{"compound": "ZrNb5CN5", "space_group": "P4mm", "method": "PBEsol", "density of states within about 0.4 eV of the Fermi energy [states/eV per atom]": 0.449}
{"compound": "Au2CuSn3", "space_group": "P63/mmc", "system": "(0001) plane strained biaxially by -2.25%", "method": "PBEsol", "density of states within about 0.4 eV of the Fermi energy [states/eV per atom]": 0.338, "strain energy per atom [meV/atom]": 11.66, "mean in-plane stress σ_∥ (positive = tensile) [GPa]": -3.816}
{"compound": "Ti2SnMoS8", "space_group": "C2/m", "system": "+5.4% shear, axes [010] and [100]", "method": "GFN1-xTB (tight binding)", "density of states within about 0.4 eV of the Fermi energy [states/eV per atom]": 0.614, "strain energy per atom [meV/atom]": 4.739, "shear stress [GPa]": 1.468}
{"compound": "Li2Cd5", "space_group": "P4/mbm", "method": "PBEsol", "remark": "doubtful", "density of states within about 0.4 eV of the Fermi energy [states/eV per atom]": 0.305}
{"compound": "SrFeO2", "space_group": "P4/mmm", "system": "alternating spin-up and spin-down (100) planes", "method": "WC", "remark": "doubtful", "density of states within about 0.4 eV of the Fermi energy [states/eV per atom]": 0.521}
{"compound": "Si8CGe7", "space_group": "Amm2", "system": "-2% uniaxial strain along [100]", "method": "LDA", "density of states within about 0.4 eV of the Fermi energy [states/eV per atom]": 0.067}
{"compound": "MnTe", "space_group": "Cmcm", "system": "-3% uniaxial strain along [010], other dimensions held", "method": "PBEsol", "density of states within about 0.4 eV of the Fermi energy [states/eV per atom]": 0.781, "maximum local spin moment [μ_B]": 3.290, "strain energy per atom [meV/atom]": 6.814, "stress along the uniaxial loading direction (positive for tension) [GPa]": -2.914, "lab value": "unstrained MnTe (NiAs type, P63/mmc): ordered moment 5 μB (for Mn)"}
{"compound": "SnSi5C4Ge2", "space_group": "P3m1", "system": "-1.5% [1-100] uniaxial strain, lateral dimensions fixed", "method": "PBE", "density of states within about 0.4 eV of the Fermi energy [states/eV per atom]": 0.170}
{"compound": "Ti5TaO10", "space_group": "Amm2", "method": "PBEsol", "density of states within about 0.4 eV of the Fermi energy [states/eV per atom]": 0.473}
{"compound": "HfZrNb2O8", "space_group": "Pmm2", "method": "PBEsol", "density of states within about 0.4 eV of the Fermi energy [states/eV per atom]": 0.485}
{"compound": "C14 TiMn2", "system": "+1.5% uniaxial strain parallel to [1-100]", "method": "PBE", "density of states within about 0.4 eV of the Fermi energy [states/eV per atom]": 1.275}
{"compound": "BaSrNiAsO6", "space_group": "P4/nmm", "method": "rSCAN", "remark": "doubtful", "density of states within about 0.4 eV of the Fermi energy [states/eV per atom]": 0.246}